Calculated properties

| formula | space group | method | enthalpy of formation [eV/atom] |
|---|---|---|---|
| Sn2SiGeO8 | Imm2, no. 44 | MACE-MPA-0 (machine-learned potential) | -1.97 |
| SnSiO4 | I41md, no. 109 | DFT-PBEsol | -2.13 |